Simulation summary

## wurtzite AlN, Zr-B pair ($\mathrm{Zr_{Al}}$–$\mathrm{B_{Al}}$), charge -1, spin 1, about Cs symmetry, nucleus: Al with 4 N at 1.90 to 1.91 Å, 2.97 Å from the atom with the most spin, mean of 2 alike
HSE06 results
remark: sensitive to the k-mesh
quadrupole coupling constant C$_{Q}$(²⁷Al): 3.93 MHz
electric field gradient asymmetry parameter: 0.68
Voronoi spin population of the atom: 0.112 electrons
site-projected net spin of s character (PAW sphere): 0.003 electrons
p-projected spin magnetization within the atom's PAW sphere: 0.013 electrons
N$_{d}$↑ − N$_{d}$↓ in the atom's PAW sphere: 0.011 electrons

## alpha-Al$_{2}$O$_{3}$ (R$\bar{3}$c), H-Ca pair ($\mathrm{H_{i}}$–$\mathrm{Ca_{Al}}$), charge +1, spin 1/2, about C1 symmetry, nucleus: Al with 6 O at 1.85 to 1.98 Å, 1.87 Å from the atom with the most spin
r²SCAN on HSE06 geometries results
quadrupole coupling constant C$_{Q}$(²⁷Al): -1.45 MHz
Voronoi spin population of the atom: -0.005 electrons

## monoclinic ZrO$_{2}$ (P2$_{1}$/c), H-Al pair ($\mathrm{H_{i}}$–$\mathrm{Al_{Zr}}$), charge -1, spin 1/2, about C1 symmetry, nucleus: Al with 6 O at 1.88 to 2.10 Å, part of the defect, 4.25 Å from the atom with the most spin
HSE06 results
remark: this charge is never the stable one
quadrupole coupling constant C$_{Q}$(²⁷Al): 5.71 MHz
electric field gradient asymmetry parameter: 0.71
Voronoi spin population of the atom: 0.000 electrons

## HfSiO4 (I41/amd), Al on Si's site next to interstitial H, charge +1, spin 1/2, about C1 symmetry, nucleus: Al with 4 O at 1.68 to 1.81 Å, part of the defect, 1.81 Å from the atom with the most spin
PBEsol on HSE06 geometries results
quadrupole coupling constant C$_{Q}$(²⁷Al): -17.6 MHz
Voronoi spin population of the atom: -0.002 electrons

## hexagonal La2O3 (P-3m1), Al on La's site next to a vacancy of O, charge -1, spin 1/2, on the O site with 4 La at a mean 2.39 Å, about Cs symmetry, nucleus: Al with 3 O at 1.84 to 1.86 Å, part of the defect, 3.93 Å from the atom with the most spin
HSE06 results
quadrupole coupling constant C$_{Q}$(²⁷Al): 8.37 MHz
electric field gradient asymmetry parameter: 0.68
Voronoi spin population of the atom: 0.002 electrons